Calculated properties

Within ωB97M-V//r2SCAN+rVV10, the reaction O-SiH(NMe2)2* → O-SiH(NMeCH2)* + HNMe2 (hydrogen transfer between ligands; following O-H* + SiH(NMe2)3 → O-SiH(NMe2)2* + HNMe2; the grafted Si is bonded to one O of the surface) on amorphous SiO2 with a surface OH concentration of 4.1 per nm² (in-plane supercell area 1.45 nm²) (remark: not checked against measurements; one patch of a glass that a learned potential made) is found to have a barrier height of 2.66 eV.

The etch step (*Si)GeH2Cl → *SiCl + GeH2(g) (GeH2 leaving) on Si(111):H with one H per top Si (1.15 nm² slab cell) was studied in RPBE//r2SCAN+rVV10 (remark: r2SCAN+rVV10 missed its lab check on barriers; the products lie above the transition state; the saddle covers only part of the step), where its activation energy barrier equals 1.67 eV and its overall barrier including desorption (largest rise from any state to a later one) equals 1.67 eV.